DFT results

Within PBEsol on HSE06 geometries, a substitutional aluminum atom paired with a substitutional gold atom in silicon-I (charge -1, spin 1/2, about Cs symmetry, nucleus: Si with 3 Si at 2.32 to 2.36 Å and 1 Au at 2.36 Å, 4.11 Å from the atom with the most spin) (remark: rough, as it's sensitive to the k-mesh; the isotropic part lacks core polarization) is found to have a Si-29 contact hyperfine constant of 12.0 MHz and an anisotropic ²⁹Si hyperfine constant b (A∥ = a + 2b) of 0.83 MHz.